| crystal | symmetry | system | functional | remark | highest-frequency Γ mode without LO–TO splitting [cm-1] |
|---|---|---|---|---|---|
| Be2SSe | P-4m2 | +2% biaxial strain in the (100) plane | r2SCAN meta-GGA | without LO-TO splitting | 616 |
| rhombohedral Ir₂Cu₂Pd intermetallic | R3̄m | - | PET-OMat-S (machine-learned potential) | without LO-TO splitting | 236 |
| In5PSb4 | R3m | +1.5% biaxial strain in the (0001) plane | DFT (PBEsol) | without LO-TO splitting | 287 |
| tetragonal rhodium gold germanide Rh₂AuGe | P4/mmm | - | HSE06 hybrid DFT | without LO-TO splitting | 246 |
| orthorhombic Sn₂Pb₂CGe₃ | Pmm2 | - | r2SCAN meta-GGA | without LO-TO splitting | 403 |
| trigonal Zr₂SnS₂Se₄ | P3m1 | - | r2SCAN+D3(BJ) | without LO-TO splitting | 327 |
| SrTa2O6 | C2/m | - | r2SCAN meta-GGA | without LO-TO splitting | 858 |
| Cs3TaO2S2 | Imm2 | on the lattice of Cs3VO2S2 | DFT (PBEsol) | without LO-TO splitting | 836 |